First-principles data

crystal  case  method  result
Y,Cl-codoped monoclinic ZrO2 (P21/c) with Y on 6.25% of cation sites and Cl on 3.12% of anion sites  stress-free, one quasi-random Zr30Y2O62Cl2 cell  r²SCAN+rVV10  mean Born effective charge on Y atoms 3.98 e; mean Born effective charge on Zr atoms 5.28 e; mean Born effective charge on O atoms -2.64 e; mean Born effective charge on Cl atoms -1.22 e
monoclinic (P21/c) Hf0.5Zr0.5O2 with Y on 6.25% of the cation sites and P on 6.25% of the cation sites  stress-free, one quasi-random Hf14Zr14Y2P2O64 cell  r²SCAN+rVV10  mean Born effective charge on Y atoms 3.97 e; mean Born effective charge on Hf atoms 5.14 e; mean Born effective charge on Zr atoms 5.22 e; mean Born effective charge on P atoms 4.08 e; mean Born effective charge on O atoms -2.52 e
polar orthorhombic (Pca21) ZrO2 with Y on 3.12% of the cation sites and H on 1.56% of the anion sites  stress-free, one quasi-random Zr31YO63H cell  r²SCAN+rVV10  mean Born effective charge on Y atoms 3.93 e; mean Born effective charge on Zr atoms 5.36 e; mean Born effective charge on O atoms -2.68 e; mean Born effective charge on H atoms -0.96 e